Relaxed structures from a DFT study of these cases:
- a 2-atom Nb cluster on bare cubic TaN(100), distorted
- a single Nb adatom on bare cubic TaN(100), distorted
- a 3-atom Nb cluster on bare cubic TaN(100), distorted
- a 4-atom Nb cluster on bare cubic TaN(100), distorted
- a 5-atom Nb cluster on bare cubic TaN(100), distorted
- a 6-atom Nb cluster on bare cubic TaN(100), distorted

They can include metastable forms and reference structures, such as a clean host or a free molecule. Learned potentials proposed many of the starting structures, and made any amorphous part.

A slab (N48Nb5Ta48), relaxed in PBEsol with the first 32 atoms held:
101
Lattice="12.4087 0 0 0 12.4087 0 0 0 23.4" pbc="T T F"
N 0 0 2
N 3.102 0 2
N 6.204 0 2
N 9.307 0 2
Ta 1.551 1.551 2
Ta 4.653 1.551 2
Ta 7.755 1.551 2
Ta 10.858 1.551 2
N 0 3.102 2
N 3.102 3.102 2
N 6.204 3.102 2
N 9.307 3.102 2
Ta 1.551 4.653 2
Ta 4.653 4.653 2
Ta 7.755 4.653 2
Ta 10.858 4.653 2
N 0 6.204 2
N 3.102 6.204 2
N 6.204 6.204 2
N 9.307 6.204 2
Ta 1.551 7.755 2
Ta 4.653 7.755 2
Ta 7.755 7.755 2
Ta 10.858 7.755 2
N 0 9.306 2
N 3.102 9.306 2
N 6.204 9.306 2
N 9.307 9.306 2
Ta 1.551 10.858 2
Ta 4.653 10.858 2
Ta 7.755 10.858 2
Ta 10.858 10.858 2
Ta 2.961 0.028 4.118
Ta 0.099 0.051 4.126
N 4.658 1.385 4.121
N 1.57 1.74 4.067
N 7.754 1.707 4.104
Ta 3.27 3.11 4.142
Ta 9.454 3.107 4.122
N 1.583 4.5 4.085
N 7.745 4.493 4.111
N 4.648 4.833 4.109
N 10.859 4.793 4.111
Ta 9.162 6.171 4.115
N 4.645 7.602 4.116
N 10.845 7.592 4.087
N 7.767 7.915 4.11
Ta 3.24 9.295 4.129
Ta 9.463 9.327 4.124
N 1.548 10.721 4.057
N 7.772 10.702 4.108
N 4.632 11.022 4.141
Ta 9.218 0.003 4.15
N 10.863 1.437 4.158
Ta 6.075 3.109 4.193
Ta 0.146 6.181 4.151
Ta 2.94 6.223 4.164
Ta 6.313 6.212 4.213
N 1.565 7.881 4.215
Ta 6.056 9.316 4.19
N 10.88 10.997 4.176
Ta 6.301 12.404 4.212
Ta 12.31 3.099 4.332
Ta 12.33 9.298 4.269
Ta 7.682 1.505 6.174
Ta 1.693 1.616 6.249
Ta 4.782 1.585 6.249
Ta 4.708 4.646 6.203
Ta 7.639 4.701 6.191
Ta 4.733 7.68 6.244
Ta 7.658 7.711 6.189
Ta 10.808 7.706 6.231
Ta 1.609 10.921 6.193
Ta 7.753 10.914 6.185
N 3.235 0.008 6.331
N 9.123 3.107 6.255
Ta 10.862 4.566 6.328
Ta 1.563 4.717 6.253
N 3.112 9.261 6.27
Ta 4.836 10.866 6.316
N 12.339 12.375 6.272
N 9.317 0.003 6.366
Ta 10.847 1.638 6.427
N 3.207 3.122 6.393
N 9.263 6.155 6.393
N 12.403 6.199 6.415
N 3.1 6.265 6.382
N 9.275 9.314 6.371
Ta 1.224 8.02 6.529
N 6.282 9.287 6.514
Ta 11.103 10.529 6.517
N 6.229 3.121 6.604
N 6.234 12.399 6.64
N 6.177 6.196 6.685
N 11.837 8.758 7.576
N 11.104 3.179 7.784
Nb 0.503 2.963 8.224
Nb 0.268 0.17 8.289
Nb 3.111 9.477 8.298
Nb 2.806 12.093 8.372
Nb 0.647 9.94 8.656

A slab (N48Nb5Ta48, net moment 2.5 μB), relaxed in r2SCAN+rVV10 with the first 32 atoms held:
101
Lattice="12.4087 0 0 0 12.4087 0 0 0 23.4" pbc="T T F"
N 0 0 2
N 3.102 0 2
N 6.204 0 2
N 9.307 0 2
Ta 1.551 1.551 2
Ta 4.653 1.551 2
Ta 7.755 1.551 2
Ta 10.858 1.551 2
N 0 3.102 2
N 3.102 3.102 2
N 6.204 3.102 2
N 9.307 3.102 2
Ta 1.551 4.653 2
Ta 4.653 4.653 2
Ta 7.755 4.653 2
Ta 10.858 4.653 2
N 0 6.204 2
N 3.102 6.204 2
N 6.204 6.204 2
N 9.307 6.204 2
Ta 1.551 7.755 2
Ta 4.653 7.755 2
Ta 7.755 7.755 2
Ta 10.858 7.755 2
N 0 9.306 2
N 3.102 9.306 2
N 6.204 9.306 2
N 9.307 9.306 2
Ta 1.551 10.858 2
Ta 4.653 10.858 2
Ta 7.755 10.858 2
Ta 10.858 10.858 2
Ta 2.943 0.002 4.11
N 4.666 1.408 4.094
N 10.853 1.39 4.145
N 1.558 1.745 4.136
N 7.751 1.732 4.141
Ta 3.265 3.142 4.122
Ta 6.03 3.134 4.104
N 7.754 4.483 4.111
N 10.84 4.845 4.103
N 4.626 7.567 4.14
N 10.829 7.585 4.133
N 1.571 7.936 4.137
N 7.795 7.937 4.095
Ta 3.29 9.312 4.149
Ta 6.047 9.27 4.127
Ta 9.488 9.325 4.144
N 1.559 10.699 4.148
N 7.757 10.68 4.103
N 10.879 11.058 4.103
Ta 6.365 12.401 4.133
Ta 0.156 0.026 4.242
Ta 9.462 3.117 4.17
Ta 12.258 3.118 4.19
N 1.541 4.484 4.154
N 4.654 4.838 4.203
Ta 0.127 6.214 4.242
Ta 2.948 6.194 4.16
Ta 6.328 6.202 4.231
Ta 9.144 6.204 4.221
Ta 12.264 9.31 4.162
N 4.679 11.009 4.153
Ta 9.16 0.011 4.254
Ta 10.856 1.507 6.237
N 6.246 3.102 6.242
Ta 10.903 4.694 6.219
Ta 7.729 7.694 6.199
Ta 10.909 7.695 6.228
Ta 10.834 10.902 6.2
N 3.134 12.378 6.214
N 6.23 0.002 6.326
Ta 1.403 1.5 6.322
Ta 7.894 1.5 6.325
Ta 4.628 1.552 6.324
N 3.047 3.135 6.293
Ta 1.427 4.758 6.3
Ta 7.781 4.756 6.261
Ta 1.419 7.647 6.284
Ta 4.72 7.813 6.32
N 3.005 9.329 6.263
N 6.361 9.319 6.348
Ta 1.391 10.914 6.33
Ta 7.873 10.931 6.251
Ta 4.677 4.768 6.449
N 3.089 6.243 6.433
N 9.332 9.278 6.44
N 9.325 3.131 6.457
N 12.39 3.094 6.529
N 12.365 9.316 6.476
Ta 4.768 10.717 6.471
N 9.319 6.222 6.59
N 6.195 6.257 6.619
N 9.37 0.005 6.694
N 12.308 0.001 6.657
N 12.344 6.199 6.822
Nb 3.445 2.83 8.344
Nb 6.04 3.024 8.291
Nb 3.243 9.608 8.27
Nb 3.203 12.37 8.274
Nb 5.83 0.329 8.39

A slab (N48Nb5Ta48), relaxed in RPBE with the first 32 atoms held:
101
Lattice="12.4087 0 0 0 12.4087 0 0 0 23.4" pbc="T T F"
N 0 0 2
N 3.102 0 2
N 6.204 0 2
N 9.307 0 2
Ta 1.551 1.551 2
Ta 4.653 1.551 2
Ta 7.755 1.551 2
Ta 10.858 1.551 2
N 0 3.102 2
N 3.102 3.102 2
N 6.204 3.102 2
N 9.307 3.102 2
Ta 1.551 4.653 2
Ta 4.653 4.653 2
Ta 7.755 4.653 2
Ta 10.858 4.653 2
N 0 6.204 2
N 3.102 6.204 2
N 6.204 6.204 2
N 9.307 6.204 2
Ta 1.551 7.755 2
Ta 4.653 7.755 2
Ta 7.755 7.755 2
Ta 10.858 7.755 2
N 0 9.306 2
N 3.102 9.306 2
N 6.204 9.306 2
N 9.307 9.306 2
Ta 1.551 10.858 2
Ta 4.653 10.858 2
Ta 7.755 10.858 2
Ta 10.858 10.858 2
N 4.658 1.406 4.14
Ta 6.058 3.115 4.138
N 7.775 7.909 4.147
N 10.844 1.401 4.169
N 1.559 1.719 4.188
N 7.75 1.71 4.2
Ta 3.236 3.127 4.16
Ta 9.426 3.112 4.226
Ta 12.274 3.11 4.225
N 1.541 4.502 4.192
N 7.747 4.5 4.166
N 4.661 4.806 4.227
N 10.851 4.812 4.162
N 4.644 7.591 4.163
N 10.839 7.597 4.167
N 1.569 7.909 4.188
Ta 3.26 9.316 4.183
Ta 6.068 9.283 4.162
Ta 9.453 9.312 4.192
Ta 12.283 9.295 4.198
N 1.548 10.706 4.197
N 7.755 10.693 4.16
N 4.671 11.003 4.192
N 10.873 11.025 4.158
Ta 2.957 12.398 4.157
Ta 6.345 12.403 4.185
Ta 0.135 0.018 4.281
Ta 9.174 0.004 4.292
Ta 0.112 6.211 4.277
Ta 2.982 6.194 4.269
Ta 6.311 6.198 4.269
Ta 9.183 6.198 4.275
Ta 10.847 1.515 6.316
N 6.236 3.12 6.325
Ta 10.88 4.712 6.327
Ta 7.777 7.686 6.295
Ta 10.877 7.685 6.317
N 3.02 9.332 6.347
Ta 7.86 10.904 6.336
Ta 10.826 10.902 6.298
N 3.125 12.372 6.298
Ta 1.401 1.513 6.412
Ta 7.883 1.498 6.424
Ta 4.628 1.557 6.396
N 3.049 3.137 6.396
Ta 7.833 4.75 6.361
Ta 1.435 4.757 6.386
Ta 1.436 7.662 6.383
Ta 4.682 7.775 6.397
N 6.338 9.282 6.425
Ta 1.393 10.891 6.435
N 6.232 12.404 6.44
Ta 4.64 4.783 6.503
N 9.332 3.126 6.585
N 12.379 3.109 6.628
N 3.07 6.248 6.625
N 9.329 9.279 6.579
N 12.343 9.304 6.56
Ta 4.776 10.717 6.562
N 6.223 6.236 6.701
N 12.313 0.002 6.752
N 9.322 6.216 6.812
N 9.353 12.406 6.821
N 12.362 6.207 6.961
Nb 6.067 3.03 8.399
Nb 3.234 9.623 8.399
Nb 3.177 12.368 8.379
Nb 5.81 0.354 8.523
Nb 3.472 2.809 8.476

A slab (N48Nb5Ta48, net moment 1.3 μB), relaxed in r2SCAN+rVV10 with the first 32 atoms held:
101
Lattice="12.4087 0 0 0 12.4087 0 0 0 23.4" pbc="T T F"
N 0 0 2
N 3.102 0 2
N 6.204 0 2
N 9.307 0 2
Ta 1.551 1.551 2
Ta 4.653 1.551 2
Ta 7.755 1.551 2
Ta 10.858 1.551 2
N 0 3.102 2
N 3.102 3.102 2
N 6.204 3.102 2
N 9.307 3.102 2
Ta 1.551 4.653 2
Ta 4.653 4.653 2
Ta 7.755 4.653 2
Ta 10.858 4.653 2
N 0 6.204 2
N 3.102 6.204 2
N 6.204 6.204 2
N 9.307 6.204 2
Ta 1.551 7.755 2
Ta 4.653 7.755 2
Ta 7.755 7.755 2
Ta 10.858 7.755 2
N 0 9.306 2
N 3.102 9.306 2
N 6.204 9.306 2
N 9.307 9.306 2
Ta 1.551 10.858 2
Ta 4.653 10.858 2
Ta 7.755 10.858 2
Ta 10.858 10.858 2
N 4.629 1.373 4.126
N 10.843 1.395 4.149
N 1.58 1.755 4.107
N 7.776 1.75 4.127
Ta 3.3 3.117 4.142
Ta 9.48 3.127 4.123
N 1.599 4.483 4.115
N 7.782 4.5 4.137
N 10.858 4.835 4.14
N 4.636 4.86 4.093
Ta 0.168 6.199 4.135
Ta 9.168 6.235 4.125
N 4.656 7.588 4.133
N 7.736 7.933 4.129
N 1.534 7.951 4.125
Ta 9.471 9.313 4.13
Ta 12.213 9.338 4.097
N 1.561 10.693 4.091
N 7.747 10.697 4.128
N 4.622 11.056 4.106
Ta 9.145 12.406 4.125
Ta 0.126 0.006 4.228
Ta 2.919 0.016 4.177
Ta 6.319 0.017 4.247
Ta 6.068 3.117 4.184
Ta 2.914 6.227 4.175
N 10.871 7.622 4.176
Ta 3.267 9.319 4.162
Ta 6.066 9.321 4.222
N 10.827 11.047 4.175
Ta 12.308 3.131 4.269
Ta 6.345 6.206 4.257
Ta 1.502 1.519 6.207
Ta 4.724 1.498 6.22
Ta 7.651 1.473 6.223
Ta 10.923 1.644 6.236
Ta 4.689 4.657 6.19
N 9.346 6.194 6.249
Ta 4.729 7.732 6.226
N 0.053 9.285 6.219
N 9.229 9.324 6.229
Ta 4.704 10.874 6.213
Ta 10.947 4.545 6.333
Ta 7.64 4.734 6.324
N 12.386 6.281 6.255
Ta 1.694 7.734 6.321
Ta 7.615 7.679 6.34
Ta 1.516 10.955 6.276
Ta 7.636 10.985 6.293
N 9.302 0.053 6.382
N 3.12 3.098 6.393
N 9.29 3.092 6.362
Ta 1.437 4.612 6.359
N 3.136 6.161 6.436
N 3.143 9.317 6.433
Ta 10.907 10.904 6.44
N 3.104 0.023 6.508
Ta 10.848 7.796 6.498
N 12.366 0.065 6.579
N 6.22 3.102 6.556
N 6.21 9.318 6.556
N 0.064 3.027 6.684
N 6.101 6.181 6.704
N 6.143 0.011 6.783
Nb 9.372 6.247 8.344
Nb 0.011 6.276 8.35
Nb 9.336 9.298 8.32
Nb 12.394 9.337 8.328
Nb 10.877 7.817 9.649

A slab (N48Nb5Ta48, net moment 1.1 μB), relaxed in RPBE with the first 32 atoms held:
101
Lattice="12.4087 0 0 0 12.4087 0 0 0 23.4" pbc="T T F"
N 0 0 2
N 3.102 0 2
N 6.204 0 2
N 9.307 0 2
Ta 1.551 1.551 2
Ta 4.653 1.551 2
Ta 7.755 1.551 2
Ta 10.858 1.551 2
N 0 3.102 2
N 3.102 3.102 2
N 6.204 3.102 2
N 9.307 3.102 2
Ta 1.551 4.653 2
Ta 4.653 4.653 2
Ta 7.755 4.653 2
Ta 10.858 4.653 2
N 0 6.204 2
N 3.102 6.204 2
N 6.204 6.204 2
N 9.307 6.204 2
Ta 1.551 7.755 2
Ta 4.653 7.755 2
Ta 7.755 7.755 2
Ta 10.858 7.755 2
N 0 9.306 2
N 3.102 9.306 2
N 6.204 9.306 2
N 9.307 9.306 2
Ta 1.551 10.858 2
Ta 4.653 10.858 2
Ta 7.755 10.858 2
Ta 10.858 10.858 2
Ta 12.251 9.314 4.138
Ta 2.958 0.01 4.24
N 4.65 1.389 4.157
N 10.86 1.4 4.164
N 1.564 1.728 4.166
N 7.762 1.718 4.161
Ta 3.26 3.109 4.185
Ta 6.082 3.117 4.217
Ta 9.45 3.112 4.178
N 1.574 4.493 4.153
N 7.773 4.506 4.187
N 4.642 4.833 4.153
N 10.856 4.81 4.189
Ta 0.142 6.2 4.18
Ta 9.181 6.22 4.171
N 4.656 7.603 4.157
N 10.866 7.62 4.232
N 1.544 7.923 4.183
N 7.748 7.91 4.18
Ta 3.242 9.32 4.21
Ta 9.455 9.306 4.161
N 1.554 10.704 4.153
N 7.757 10.703 4.181
N 4.641 11.03 4.157
N 10.852 11.012 4.215
Ta 9.18 12.395 4.19
Ta 6.316 0.001 4.281
Ta 12.307 3.127 4.308
Ta 2.944 6.21 4.252
Ta 6.332 6.199 4.298
Ta 6.09 9.318 4.251
Ta 0.122 12.403 4.277
Ta 1.529 1.53 6.307
Ta 4.71 1.502 6.301
Ta 7.683 1.489 6.298
Ta 10.923 1.605 6.309
Ta 4.681 4.673 6.293
N 9.334 6.196 6.338
N 12.387 6.244 6.348
Ta 4.702 7.719 6.304
N 0.035 9.306 6.313
N 9.256 9.321 6.31
Ta 4.691 10.901 6.306
Ta 10.91 4.528 6.433
Ta 1.522 4.636 6.425
Ta 7.651 4.712 6.414
Ta 1.679 7.737 6.432
Ta 7.619 7.695 6.434
Ta 1.573 10.945 6.376
Ta 7.652 10.966 6.389
N 9.306 0.051 6.525
N 3.131 3.093 6.542
N 9.278 3.082 6.473
N 3.149 9.324 6.537
Ta 10.884 10.937 6.518
N 3.142 6.17 6.609
Ta 10.852 7.784 6.599
N 6.188 9.324 6.639
N 3.113 0.027 6.683
N 12.407 0.045 6.698
N 0.064 3.05 6.744
N 6.208 3.097 6.661
N 6.122 6.182 6.824
N 6.17 0.02 6.897
Nb 9.329 9.293 8.435
Nb 12.399 9.309 8.444
Nb 9.366 6.235 8.466
Nb 0 6.257 8.467
Nb 10.867 7.802 9.819

A slab (N48Nb6Ta48), relaxed in PBEsol with the first 32 atoms held:
102
Lattice="12.4087 0 0 0 12.4087 0 0 0 23.4" pbc="T T F"
N 0 0 2
N 3.102 0 2
N 6.204 0 2
N 9.307 0 2
Ta 1.551 1.551 2
Ta 4.653 1.551 2
Ta 7.755 1.551 2
Ta 10.858 1.551 2
N 0 3.102 2
N 3.102 3.102 2
N 6.204 3.102 2
N 9.307 3.102 2
Ta 1.551 4.653 2
Ta 4.653 4.653 2
Ta 7.755 4.653 2
Ta 10.858 4.653 2
N 0 6.204 2
N 3.102 6.204 2
N 6.204 6.204 2
N 9.307 6.204 2
Ta 1.551 7.755 2
Ta 4.653 7.755 2
Ta 7.755 7.755 2
Ta 10.858 7.755 2
N 0 9.306 2
N 3.102 9.306 2
N 6.204 9.306 2
N 9.307 9.306 2
Ta 1.551 10.858 2
Ta 4.653 10.858 2
Ta 7.755 10.858 2
Ta 10.858 10.858 2
N 4.653 1.381 4.095
N 10.857 1.387 4.122
N 1.562 1.711 4.139
N 7.744 1.711 4.139
Ta 3.252 3.102 4.088
Ta 6.055 3.102 4.089
N 1.562 4.493 4.139
N 7.745 4.493 4.139
N 4.653 4.823 4.095
N 10.857 4.817 4.122
N 10.858 7.588 4.12
N 1.55 7.92 4.117
N 7.756 7.92 4.117
N 1.55 10.693 4.117
N 7.756 10.693 4.117
N 10.857 11.024 4.12
Ta 9.419 3.102 4.189
Ta 12.296 3.102 4.189
Ta 0.145 6.207 4.179
Ta 2.96 6.212 4.152
Ta 6.346 6.212 4.152
Ta 9.161 6.207 4.179
N 4.653 7.599 4.169
Ta 3.251 9.306 4.163
Ta 6.056 9.306 4.163
Ta 9.433 9.306 4.18
Ta 12.283 9.306 4.18
N 4.653 11.014 4.169
Ta 0.145 12.406 4.18
Ta 2.96 12.401 4.152
Ta 6.346 12.401 4.152
Ta 9.161 12.406 4.179
Ta 10.858 1.557 6.212
N 3.025 3.102 6.237
N 6.281 3.102 6.238
Ta 10.857 4.647 6.212
Ta 10.857 7.775 6.215
Ta 10.857 10.838 6.215
N 3.084 0.001 6.295
N 6.223 0.001 6.295
Ta 1.417 1.528 6.316
Ta 7.889 1.528 6.316
Ta 4.653 1.593 6.281
Ta 4.653 4.611 6.281
Ta 1.417 4.677 6.316
Ta 7.889 4.676 6.316
N 3.084 6.202 6.295
N 6.223 6.202 6.295
Ta 1.494 7.789 6.256
Ta 7.812 7.789 6.256
Ta 1.494 10.824 6.256
Ta 7.812 10.823 6.256
Ta 4.653 7.848 6.382
Ta 4.653 10.764 6.381
N 9.361 6.234 6.521
N 12.354 6.234 6.521
N 3.059 9.306 6.453
N 6.247 9.306 6.453
N 9.361 12.379 6.521
N 12.354 12.379 6.521
N 9.35 3.102 6.55
N 12.365 3.102 6.55
N 9.329 9.306 6.593
N 12.386 9.306 6.593
Nb 3.373 0.244 8.311
Nb 5.935 0.242 8.31
Nb 3.323 3.102 8.276
Nb 5.984 3.101 8.276
Nb 3.372 5.961 8.31
Nb 5.934 5.96 8.31

A slab (N48Nb6Ta48), relaxed in PBEsol with the first 32 atoms held:
102
Lattice="12.4087 0 0 0 12.4087 0 0 0 23.4" pbc="T T F"
N 0 0 2
N 3.102 0 2
N 6.204 0 2
N 9.307 0 2
Ta 1.551 1.551 2
Ta 4.653 1.551 2
Ta 7.755 1.551 2
Ta 10.858 1.551 2
N 0 3.102 2
N 3.102 3.102 2
N 6.204 3.102 2
N 9.307 3.102 2
Ta 1.551 4.653 2
Ta 4.653 4.653 2
Ta 7.755 4.653 2
Ta 10.858 4.653 2
N 0 6.204 2
N 3.102 6.204 2
N 6.204 6.204 2
N 9.307 6.204 2
Ta 1.551 7.755 2
Ta 4.653 7.755 2
Ta 7.755 7.755 2
Ta 10.858 7.755 2
N 0 9.306 2
N 3.102 9.306 2
N 6.204 9.306 2
N 9.307 9.306 2
Ta 1.551 10.858 2
Ta 4.653 10.858 2
Ta 7.755 10.858 2
Ta 10.858 10.858 2
Ta 0.153 0.014 4.12
Ta 2.949 0.014 4.119
N 4.65 1.392 4.129
N 10.86 1.392 4.129
N 7.756 1.73 4.123
N 7.756 4.474 4.123
N 4.65 4.812 4.129
N 10.861 4.812 4.129
Ta 0.153 6.19 4.119
Ta 2.949 6.19 4.12
N 4.662 7.591 4.142
N 10.849 7.591 4.141
N 1.551 7.907 4.086
N 7.756 7.901 4.115
Ta 3.266 9.306 4.095
Ta 12.245 9.306 4.095
N 1.551 10.706 4.086
N 7.755 10.712 4.115
N 4.662 11.022 4.142
N 10.849 11.022 4.141
Ta 6.336 0.017 4.172
Ta 9.174 0.017 4.172
N 1.551 1.708 4.182
Ta 3.221 3.102 4.167
Ta 6.07 3.102 4.219
Ta 9.442 3.102 4.219
Ta 12.29 3.102 4.168
N 1.551 4.496 4.182
Ta 6.337 6.187 4.172
Ta 9.174 6.187 4.171
Ta 6.069 9.306 4.199
Ta 9.442 9.306 4.199
Ta 7.754 1.575 6.218
Ta 7.755 4.63 6.218
Ta 7.755 7.779 6.207
N 3.115 9.307 6.222
N 12.396 9.306 6.222
Ta 7.756 10.834 6.207
Ta 4.719 1.641 6.264
Ta 10.793 1.641 6.264
Ta 4.719 4.563 6.264
Ta 10.793 4.563 6.264
N 3.147 6.211 6.267
N 12.364 6.212 6.265
Ta 1.551 7.761 6.287
Ta 4.783 7.813 6.315
Ta 10.728 7.813 6.315
Ta 4.783 10.8 6.315
Ta 10.728 10.799 6.315
Ta 1.55 10.851 6.287
N 3.147 12.401 6.265
N 12.364 12.401 6.267
Ta 1.55 1.617 6.424
Ta 1.55 4.587 6.424
N 6.223 0.008 6.491
N 9.288 0.009 6.491
N 3.117 3.102 6.47
N 12.393 3.102 6.472
N 6.223 6.196 6.492
N 9.287 6.195 6.49
N 9.262 3.102 6.649
N 6.288 9.306 6.6
N 9.222 9.306 6.599
N 6.249 3.102 6.652
Nb 0.244 6.416 8.281
Nb 2.853 6.419 8.283
Nb 0.235 9.303 8.262
Nb 2.868 9.309 8.262
Nb 0.249 12.194 8.283
Nb 2.857 12.197 8.281

A slab (N48Nb6Ta48), relaxed in PBEsol with the first 32 atoms held:
102
Lattice="12.4087 0 0 0 12.4087 0 0 0 23.4" pbc="T T F"
N 0 0 2
N 3.102 0 2
N 6.204 0 2
N 9.307 0 2
Ta 1.551 1.551 2
Ta 4.653 1.551 2
Ta 7.755 1.551 2
Ta 10.858 1.551 2
N 0 3.102 2
N 3.102 3.102 2
N 6.204 3.102 2
N 9.307 3.102 2
Ta 1.551 4.653 2
Ta 4.653 4.653 2
Ta 7.755 4.653 2
Ta 10.858 4.653 2
N 0 6.204 2
N 3.102 6.204 2
N 6.204 6.204 2
N 9.307 6.204 2
Ta 1.551 7.755 2
Ta 4.653 7.755 2
Ta 7.755 7.755 2
Ta 10.858 7.755 2
N 0 9.306 2
N 3.102 9.306 2
N 6.204 9.306 2
N 9.307 9.306 2
Ta 1.551 10.858 2
Ta 4.653 10.858 2
Ta 7.755 10.858 2
Ta 10.858 10.858 2
Ta 6.351 0.005 4.123
N 10.844 1.4 4.114
N 1.567 1.716 4.13
N 7.757 1.722 4.142
Ta 3.27 3.111 4.116
Ta 6.041 3.108 4.115
N 1.554 4.497 4.125
N 7.753 4.498 4.122
N 10.866 4.826 4.116
N 4.653 7.593 4.117
N 10.852 7.589 4.113
N 1.562 7.923 4.13
N 7.778 7.918 4.097
Ta 6.067 9.292 4.13
Ta 9.46 9.314 4.149
N 1.554 10.703 4.143
N 7.769 10.687 4.104
N 4.673 11.006 4.134
N 10.858 11.034 4.103
Ta 2.974 12.403 4.134
Ta 0.145 0.011 4.186
Ta 9.154 0.005 4.2
N 4.659 1.407 4.152
Ta 9.435 3.122 4.171
Ta 12.289 3.113 4.175
N 4.659 4.817 4.173
Ta 0.137 6.209 4.208
Ta 2.976 6.203 4.18
Ta 6.331 6.199 4.185
Ta 9.172 6.2 4.191
Ta 3.261 9.316 4.156
Ta 12.279 9.309 4.157
N 3.118 0.008 6.232
Ta 10.865 1.524 6.2
N 3.042 3.103 6.239
N 6.253 3.099 6.243
Ta 10.871 4.674 6.211
Ta 7.784 7.707 6.184
Ta 10.874 7.71 6.199
Ta 10.852 10.867 6.19
N 6.192 0.041 6.258
Ta 1.394 1.508 6.302
Ta 7.879 1.513 6.327
Ta 1.489 4.746 6.279
Ta 7.778 4.734 6.269
Ta 1.453 7.675 6.258
Ta 4.688 7.788 6.282
N 3.02 9.335 6.29
N 6.338 9.263 6.348
Ta 1.396 10.905 6.331
Ta 7.788 10.906 6.277
Ta 4.658 1.595 6.449
Ta 4.665 4.72 6.419
Ta 4.785 10.745 6.391
N 9.337 3.118 6.464
N 12.377 3.119 6.49
N 3.099 6.257 6.454
N 6.209 6.257 6.513
N 9.321 9.293 6.456
N 12.364 9.293 6.474
N 9.366 12.391 6.543
N 9.327 6.207 6.585
N 12.303 12.406 6.569
N 12.363 6.198 6.665
Nb 6.132 0.032 8.344
Nb 3.144 3.109 8.313
Nb 6.183 3.105 8.323
Nb 3.306 9.639 8.269
Nb 3.123 12.284 8.266
Nb 4.641 1.603 9.569

A slab (N48Nb6Ta48), relaxed in PBEsol with the first 32 atoms held:
102
Lattice="12.4087 0 0 0 12.4087 0 0 0 23.4" pbc="T T F"
N 0 0 2
N 3.102 0 2
N 6.204 0 2
N 9.307 0 2
Ta 1.551 1.551 2
Ta 4.653 1.551 2
Ta 7.755 1.551 2
Ta 10.858 1.551 2
N 0 3.102 2
N 3.102 3.102 2
N 6.204 3.102 2
N 9.307 3.102 2
Ta 1.551 4.653 2
Ta 4.653 4.653 2
Ta 7.755 4.653 2
Ta 10.858 4.653 2
N 0 6.204 2
N 3.102 6.204 2
N 6.204 6.204 2
N 9.307 6.204 2
Ta 1.551 7.755 2
Ta 4.653 7.755 2
Ta 7.755 7.755 2
Ta 10.858 7.755 2
N 0 9.306 2
N 3.102 9.306 2
N 6.204 9.306 2
N 9.307 9.306 2
Ta 1.551 10.858 2
Ta 4.653 10.858 2
Ta 7.755 10.858 2
Ta 10.858 10.858 2
N 4.643 1.38 4.116
N 10.861 1.389 4.13
N 1.545 1.713 4.113
N 7.754 1.715 4.127
Ta 9.478 3.098 4.115
Ta 12.242 3.126 4.095
N 1.546 4.497 4.145
N 7.755 4.497 4.112
N 4.643 4.815 4.118
Ta 0.128 6.201 4.142
Ta 9.166 6.214 4.134
N 4.655 7.581 4.114
N 1.549 7.921 4.113
N 7.755 7.925 4.12
N 1.563 10.674 4.099
N 7.763 10.695 4.124
N 4.646 11.022 4.11
N 10.851 11.024 4.115
Ta 0.15 12.398 4.139
Ta 9.155 0.015 4.168
Ta 3.222 3.101 4.195
Ta 6.085 3.095 4.188
N 10.845 4.814 4.164
Ta 2.945 6.206 4.189
Ta 6.348 6.213 4.183
N 10.857 7.598 4.152
Ta 3.247 9.288 4.158
Ta 6.083 9.3 4.189
Ta 9.454 9.304 4.191
Ta 12.264 9.295 4.185
Ta 2.956 12.406 4.167
Ta 6.342 12.404 4.176
Ta 4.662 1.554 6.204
N 0.1 3.129 6.233
N 9.254 3.103 6.207
Ta 4.665 4.663 6.205
Ta 4.661 7.77 6.205
Ta 1.569 10.843 6.182
Ta 4.675 10.841 6.193
Ta 7.655 10.833 6.24
N 9.294 0.015 6.321
Ta 1.61 1.5 6.258
Ta 7.604 1.484 6.33
Ta 1.692 4.683 6.338
Ta 7.598 4.699 6.291
N 9.317 6.168 6.259
N 12.389 6.184 6.271
Ta 1.584 7.737 6.28
Ta 7.718 7.768 6.285
Ta 10.89 10.78 6.268
Ta 11.042 1.474 6.371
Ta 10.85 7.854 6.358
N 0.083 12.335 6.38
N 3.14 3.092 6.506
N 6.161 3.102 6.514
Ta 10.877 4.593 6.459
N 3.174 6.238 6.511
N 6.145 6.25 6.537
N 0.049 9.317 6.508
N 3.112 9.306 6.518
N 9.261 9.352 6.462
N 3.118 12.372 6.509
N 6.118 12.372 6.544
N 6.187 9.293 6.595
Nb 9.256 2.976 8.24
Nb 9.645 0.406 8.288
Nb 12.317 3.133 8.33
Nb 9.347 6.193 8.332
Nb 12.361 6.187 8.339
Nb 10.796 4.652 9.582
